First-principles data

With PBEsol, we obtain for monoclinic GaCuBeSe<sub>3</sub> (Cm) (remark: doubtful) a total (electronic + ionic) dielectric constant of 11.3. Calculations on 10H-ZnS (P63mc) with r2SCAN+D3(BJ)-ATM yield a total (electronic + ionic) dielectric constant of 8.4. When ZnS (cubic, F-43m) is measured, the static permittivity is 8.37 (single crystal, 298 K). With r2SCAN+D3(BJ)-ATM, we obtain for rhombohedral SrCO<sub>3</sub> (R3m) (uniaxially strained by +1% along [1-100]) a total (electronic + ionic) dielectric constant of 7.8. Experiment gives unstrained SrCO3 (Pnma) a static permittivity of 8.85. Calculations on rhombohedral BiLuO<sub>3</sub> (R-3) (under 2 GPa pressure) with PBEsol yield a total (electronic + ionic) dielectric constant of 26.6.